## Na₃Sn₂NbN₄ [P6₃/mmc]
HSE results
theoretical band-gap energy: 1.72 eV

## Lu2BiO3F3 [Imm2]
HSE results
theoretical band-gap energy: 4.38 eV

## Ca₂TiO₄ [I4/mmm]
r²SCAN results
theoretical band-gap energy: 2.34 eV

## NaMn₄O₈ [P2]
r2SCAN+U results
theoretical band-gap energy: 0.38 eV

## LiGeI₃ [P3m1]
HSE results
theoretical band-gap energy: 2.33 eV

## SeBr₄ (selenium tetrabromide) [I4̄3m]
HSE results
theoretical band-gap energy: 3.01 eV

## MgBe2O3 [Cmc21]
HSE results
theoretical band-gap energy: 7.21 eV

## CaNiV₂O₅ [C222₁]
r2SCAN+U results
theoretical band-gap energy: 1.40 eV